First-principles data

Q: What does r2SCAN give for LaTaO$_4$ in Cmc2$_1$, No. 36 (under +0.75% shear between [001] and [100]) (remark: doubtful)?
A: The hole conductivity effective mass (directional harmonic mean) is 2.561 m₀.

Q: What does r2SCAN+D3(BJ) give for N in P$\bar{1}$, No. 2 (ε = +1.5% along [010], all other strain components zero) (remark: doubtful)?
A: The hole conductivity effective mass (directional harmonic mean) is 5.233 m₀.

Task: estimate the PBEsol result for chalcopyrite CuBSe$_2$ (+1% biaxial strain in (100), no Poisson relaxation).
Answer: hole conductivity effective mass (directional harmonic mean) 0.335 m₀, median optical transition energy 4.401 eV, strain energy 2.187 meV per atom and average in-plane normal stress (+ tensile, − compressive) 2.135 GPa

Task: estimate the r2SCAN result for Ir$_2$Sn$_2$SeS in Pc, No. 7 ((010) biaxial strain, ε = +2.4%) (remark: doubtful).
Answer: hole conductivity effective mass (directional harmonic mean) 0.297 m₀

Task: estimate the mTASK result for Li$_2$TaBiO$_6$ in R3, No. 146.
Answer: hole conductivity effective mass (directional harmonic mean) 2.715 m₀

Q: What does HLE16 give for delafossite CuInO$_2$ (under +3% shear between [1$\bar{1}$00] and [11$\bar{2}$0]) (remark: doubtful)?
A: The hole conductivity effective mass (directional harmonic mean) is 3.290 m₀.

Task: estimate the GLLB-SC result for MgSnH$_6$ in R$\bar{3}$, No. 148.
Answer: hole conductivity effective mass (directional harmonic mean) 2.219 m₀

Task: estimate the r2SCAN result for PbSrTi$_2$O$_6$ in P4/mmm, No. 123 (remark: doubtful).
Answer: hole conductivity effective mass (directional harmonic mean) 1.410 m₀

Task: estimate the mBJ result for BaHfAsPO8 in Cm (remark: doubtful).
Answer: hole conductivity effective mass (directional harmonic mean) 6.329 m₀

Q: What does TASK give for CaSbTe3 in R-3 (remark: doubtful)?
A: The hole conductivity effective mass (directional harmonic mean) is 0.414 m₀.

Task: estimate the AK13 result for Na$_2$BeGeP$_2$ in P3m1, No. 156.
Answer: hole conductivity effective mass (directional harmonic mean) 1.403 m₀ and median optical transition energy 5.265 eV

Q: What does AK13 give for KBaP in F-43m (+2.4% biaxial strain in the (110) plane) (remark: doubtful)?
A: The hole conductivity effective mass (directional harmonic mean) is 2.041 m₀.

Task: estimate the r2SCAN result for ZrSiSe$_4$ in I4$_1$/amd, No. 141.
Answer: hole conductivity effective mass (directional harmonic mean) 0.862 m₀, Hill shear modulus 34.39 GPa, VRH-averaged elastic modulus E 88.90 GPa, elastic constant C$_{11}$ 115.1 GPa and elastic constant C$_{12}$ 25.92 GPa

Task: estimate the r2SCAN result for NaSbTe$_2$ in R3m, No. 160.
Answer: hole conductivity effective mass (directional harmonic mean) 0.516 m₀

Q: What does r2SCAN give for MgCd2Zn2O5 in P1 (-1% biaxial strain in the (001) plane) (remark: doubtful)?
A: The hole conductivity effective mass (directional harmonic mean) is 0.616 m₀.

Task: estimate the r2SCAN-L result for P$_4$Se$_2$S$_3$ in C2/c, No. 15 (remark: doubtful).
Answer: hole conductivity effective mass (directional harmonic mean) 0.823 m₀

Q: What does r2SCAN+D3(BJ) give for Li$_2$MgZnF$_6$ in P4/mmm, No. 123 (remark: doubtful)?
A: The hole conductivity effective mass (directional harmonic mean) is 1.131 m₀.

Task: estimate the r2SCAN result for C$_8$H$_6$N$_2$S$_6$ in P2$_1$/c, No. 14.
Answer: hole conductivity effective mass (directional harmonic mean) 1.197 m₀

Task: estimate the r2SCAN+rVV10 result for C$_{12}$H$_{16}$CdN$_2$S$_8$ in C2/m, No. 12 ((010) biaxial strain, ε = +1.6%) (remark: doubtful).
Answer: hole conductivity effective mass (directional harmonic mean) 2.882 m₀

Task: estimate the r2SCAN result for BaMg$_2$P$_2$O$_8$ in P$\bar{3}$, No. 147 (-3% biaxial strain in (0001), no Poisson relaxation) (remark: doubtful).
Answer: hole conductivity effective mass (directional harmonic mean) 7.507 m₀

Task: estimate the PBEsol result for Ba$_2$SiSe$_2$S$_2$ in P2$_1$/m, No. 11 (remark: doubtful).
Answer: hole conductivity effective mass (directional harmonic mean) 0.440 m₀

Q: What does rVV10 give for CCl$_3$F$_3$Si in C2/m, No. 12?
A: The hole conductivity effective mass (directional harmonic mean) is 2.442 m₀.

Q: What does rVV10 give for C6H12N2PdS4 in P-1?
A: The hole conductivity effective mass (directional harmonic mean) is 2.383 m₀.

Task: estimate the optB88-vdW result for C20H28Br2O4 in P21/c (at 4 GPa).
Answer: hole conductivity effective mass (directional harmonic mean) 3.459 m₀

Task: estimate the vdW-DF-cx result for Lu2Ge2O7 in P43212 (remark: doubtful).
Answer: hole conductivity effective mass (directional harmonic mean) 2.323 m₀

Task: estimate the LDA result for RbHg2GaTe4 in I222 (remark: doubtful).
Answer: hole conductivity effective mass (directional harmonic mean) 0.710 m₀

Q: What does GLLB-SC give for BaSrZrTiO6 in F-43m (+1.5% uniaxial strain along [001]) (remark: doubtful)?
A: The hole conductivity effective mass (directional harmonic mean) is 1.451 m₀.

Q: What does r2SCAN give for MgAu$_2$SiS$_2$Se$_2$ in C2, No. 5 (remark: doubtful)?
A: The hole conductivity effective mass (directional harmonic mean) is 1.077 m₀.

Q: What does revTPSS give for palmierite-type Ba3Nb2O8 in R-3m (-1% biaxial strain in the (0001) plane) (remark: doubtful)?
A: The hole conductivity effective mass (directional harmonic mean) is 3.604 m₀.

Q: What does LDA give for C$_{28}$H$_{30}$O$_2$S$_2$ in P$\bar{1}$, No. 2 (P = 3 GPa)?
A: The hole conductivity effective mass (directional harmonic mean) is 1.548 m₀.

Task: estimate the SCAN+rVV10 result for Cs$_2$AgBiCl$_6$ double perovskite (-2.25% biaxial strain in (001), no Poisson relaxation).
Answer: hole conductivity effective mass (directional harmonic mean) 0.400 m₀

Task: estimate the HSE06 result for CaTaNO2 in P4mm (remark: doubtful).
Answer: hole conductivity effective mass (directional harmonic mean) 0.712 m₀